Computed values

Within PET-OMat-S (machine-learned potential), Ni3Ag3Sn2 (space group Pm) is found to have a bulk modulus K of 101 GPa.